{"compound": "La2NiPdN", "space_group": "No. 123", "method": "r²SCAN", "mean interband ε2 from 800 to 2500 nm": 16}
{"compound": "PtAg3", "space_group": "No. 187", "method": "r²SCAN", "mean interband ε2 from 800 to 2500 nm": 23}
{"compound": "La2Ga2Se", "space_group": "No. 166", "method": "r²SCAN+rVV10", "mean interband ε2 from 800 to 2500 nm": 15}
{"compound": "BaNiGe", "space_group": "C2/m", "method": "r²SCAN", "mean interband ε2 from 800 to 2500 nm": 22}
{"compound": "La2Zn5Ge", "space_group": "Cmcm", "method": "r²SCAN", "mean interband ε2 from 800 to 2500 nm": 34}
{"compound": "Pd5In", "space_group": "No. 12", "method": "r²SCAN", "mean interband ε2 from 800 to 2500 nm": 43}
{"compound": "AgAu6", "space_group": "R-3", "method": "r²SCAN", "mean interband ε2 from 800 to 2500 nm": 8.8}
{"compound": "YAl2", "space_group": "No. 194", "method": "r²SCAN", "mean interband ε2 from 800 to 2500 nm": 36}
{"compound": "Au5ZnGa", "space_group": "No. 63", "method": "r²SCAN", "mean interband ε2 from 800 to 2500 nm": 41}
{"compound": "Mn6AlSi", "space_group": "No. 123", "method": "r²SCAN", "mean interband ε2 from 800 to 2500 nm": 29}
{"compound": "Pd3IrSe8", "space_group": "No. 166", "method": "r²SCAN+rVV10", "mean interband ε2 from 800 to 2500 nm": 22}
{"compound": "Hf3RhO", "space_group": "Cmcm", "method": "r²SCAN", "mean interband ε2 from 800 to 2500 nm": 34}
{"compound": "SrInGe", "space_group": "P63/mmc", "method": "r²SCAN", "mean interband ε2 from 800 to 2500 nm": 16}
{"compound": "BaCuAlGe2", "space_group": "No. 119", "method": "r²SCAN", "mean interband ε2 from 800 to 2500 nm": 24}
{"compound": "Ag8Au2Ga", "space_group": "No. 12", "method": "r²SCAN", "mean interband ε2 from 800 to 2500 nm": 37}
{"compound": "YZn3Si", "space_group": "I4mm", "method": "r²SCAN", "mean interband ε2 from 800 to 2500 nm": 30}